HSE06 gives CoV4Se8 (C2/m, No. 12) (in the Ti4CoSe8 lattice) a net moment of 0.54 μB/atom. r2SCAN gives AlCoCa2O6 (C2/m, No. 12) (in the Ca2IrAlO6 lattice) a net moment of 0.20 μB/atom.